Q: What does HSE give for Al_Zr near the a-ZrO2/a-Al2O3 interface (7-coordinated site (all O) in amorphous ZrO2, 1.3 Å away from interface 1) (remark: one site in one model; a metastable level; involves a charge at which the stack's own anions bond to each other; not converged with the cell's size; this method missed its lab check)?
A: The +1/0 CTL referenced to the VBM of amorphous ZrO2 is 2.45 eV, the (+1/0) charge transition level below the CBM of amorphous ZrO2 is 2.61 eV, the +1/0 CTL referenced to the VBM of amorphous Al2O3 is 2.50 eV and the (+1/0) charge transition level below the CBM of amorphous Al2O3 is 2.94 eV.

Task: estimate the r²SCAN result for an O atom (bonded to 3 Ga; 2.61 Å from the defect) at an O vacancy with one H 2.5 Å away (charge -1; as H on metal; the missing O was bonded to 3 Ga; the metals nearest to the vacant site are Ga at 1.1 Å, Ga at 1.6 Å, Ga at 2.5 Å, Ga at 3.1 Å and Ga at 3.4 Å) in amorphous Ga2O3 (remark: such values missed their lab check; a learned potential made the glass; metals trap two of the electrons).
Answer: ¹⁷O quadrupole coupling C_Q (eQV_zz/h) 5.53 MHz and electric-field-gradient (EFG) asymmetry η 0.60

Q: What does r²SCAN give for B(Si)-P(Si) in hafnon (HfO4Si) (defect charge of 0)?
A: The O QTAIM charge (single atom, 3.3 Å from the defect centre, higher-valued of 2 site types there) is -1.42 e, the q_Bader(Hf) for one atom 4.0 Å from the defect center is 2.73 e, the q_Bader(O) for one atom 4.1 Å from the defect center is -1.49 e, the q_Bader(Hf) for one atom 4.1 Å from the defect center is 2.74 e and the q_Bader(O) for one atom 4.2 Å from the defect center is -1.48 e.

Q: What does LAK ΔSCF on r2SCAN geometries give for a Ga atom (neighbours O at 1.80, 1.87 and 1.94 Å; H at 1.61 Å; nearest metal Ga at 3.19 Å; 1.61 Å from the defect) at an O vacancy holding two H (charge +2; as one H on metal and a hydroxyl; the missing O was bonded to 2 Ga and 1 Zn; nearest metals Ga at 1.8 Å, Zn at 2.2 Å, Ga at 2.9 Å, Zn at 3.1 Å and Ga at 3.2 Å) in amorphous ternary oxide containing gallium and zinc in a mole ratio of 1 to 1 (remark: not checked against measurements; a learned potential made the glass; without the cell's charged background, about 0.2 eV higher per unit of positive charge)?
A: The ΔBE(Ga 2p) relative to the Ga mean in the defect-free film is 0.50 eV.